compound, symmetry, theory, volume [Å³ per atom]
monoclinic ordered ScGaTi2Ta0.25Nb0.75SbO12, Cm, r2SCAN meta-GGA, 11.0